DFT results

NaMoH₂F₈ (space group Cccm) / r2SCAN+U / first-neighbor distance r(H–F) 0.95 Å / first-neighbor distance r(Mo–F) 1.87 Å / first-neighbor distance r(Na–F) 2.35 Å
Cu₄Te₅Se (space group Pmmn) / r2SCAN / first-neighbor distance r(Cu–Se) 2.37 Å / first-neighbor distance r(Cu–Te) 2.56 Å
Cs2RhVS4 (space group Fddd) / r2SCAN+rVV10 / first-neighbor distance r(V–S) 2.19 Å / first-neighbor distance r(Rh–S) 2.33 Å / first-neighbor distance r(Cs–S) 3.50 Å
V₂MnB₂ (space group Immm) / r2SCAN / nearest-neighbour spacing d(B–B) 1.74 Å / first-neighbor distance r(Mn–B) 2.10 Å / first-neighbor distance r(V–B) 2.27 Å
BaTh(PO₄)₂ (space group C2) / r2SCAN / first-neighbor distance r(P–O) 1.51 Å / first-neighbor distance r(Th–O) 2.34 Å / first-neighbor distance r(Ba–O) 2.73 Å
CaCuO2 (space group P4/mmm) / r2SCAN+U / first-neighbor distance r(Cu–O) 1.92 Å / first-neighbor distance r(Ca–O) 2.49 Å
La₂Pd₅Zn₁₂ (space group R-3m) / r2SCAN / first-neighbor distance r(Pd–Zn) 2.56 Å / nearest-neighbour spacing d(Pd–Pd) 2.75 Å / first-neighbor distance r(La–Pd) 2.97 Å
Pd3ScS4 (space group Pm-3n) / r2SCAN / first-neighbor distance r(Pd–S) 2.33 Å / first-neighbor distance r(Sc–S) 2.86 Å
Sc₅Co₂Ir (space group I4/mcm) / r2SCAN / nearest-neighbour spacing d(Co–Co) 2.15 Å / first-neighbor distance r(Sc–Co) 2.64 Å / first-neighbor distance r(Sc–Ir) 2.82 Å
HfTaCu2Ge4 (space group P4mm) / r2SCAN / first-neighbor distance r(Cu–Ge) 2.46 Å / nearest-neighbour spacing d(Ge–Ge) 2.62 Å / first-neighbor distance r(Ta–Ge) 2.74 Å / first-neighbor distance r(Hf–Ge) 2.75 Å
MgZrNi₄ (space group F-43m) / r2SCAN / nearest-neighbour spacing d(Ni–Ni) 2.39 Å / first-neighbor distance r(Mg–Ni) 2.82 Å / first-neighbor distance r(Zr–Ni) 2.82 Å
CeFe₂Si₂ (space group I4/mmm) / r2SCAN / first-neighbor distance r(Fe–Si) 2.42 Å / first-neighbor distance r(Ce–Si) 3.05 Å